C5H8NO3PS (space group P21/c) by HSE06+D3 → a-axis length 7.879 Å, b lattice parameter 10.94 Å, c-axis length 9.074 Å, ρ_calc 1.648 g cm⁻³, mean NN distance 1.155 Å, angle between the a and c axes of the conventional cell 95.48 deg